{"formula": "elemental silicon", "case": "Se substitutional, charge +1, spin 1/2, about Td symmetry, nucleus: Si with 4 Si at 2.36 Å, 5.92 Å from the atom with the most spin, mean of 24 alike", "xc": "DD-PBE0 on HSE06 geometries", "remark": "the isotropic part lacks core polarization", "Fermi-contact hyperfine coupling a for silicon-29 [MHz]": -2.79, "axial component b of the ²⁹Si hyperfine tensor (A∥ = a + 2b) [MHz]": -0.08}
{"formula": "4H-SiC", "sg": "P63mc", "case": "C on Si's site next to a vacancy of Si, 4H polytype, charge -2, spin 1, on the hexagonal site of Si and the quasi-cubic site of Si, about C1 symmetry, nucleus: Si with 4 C at 1.83 to 1.93 Å, 3.53 Å from the atom with the most spin", "xc": "r2SCAN on HSE06 geometries", "remark": "the isotropic part lacks core polarization", "Fermi-contact hyperfine coupling a for silicon-29 [MHz]": 14.7, "axial component b of the ²⁹Si hyperfine tensor (A∥ = a + 2b) [MHz]": 0.21}
{"formula": "beta-trisilicon tetranitride", "sg": "P63/m", "case": "Fe-on-Si substitution, charge -2, spin 2, about Cs symmetry, nucleus: Si with 4 N at 1.65 to 1.75 Å, 2.99 Å from the atom with the most spin", "xc": "DD-PBE0 on HSE06 geometries", "remark": "the isotropic part lacks core polarization", "Fermi-contact hyperfine coupling a for silicon-29 [MHz]": -0.42, "axial component b of the ²⁹Si hyperfine tensor (A∥ = a + 2b) [MHz]": -0.55}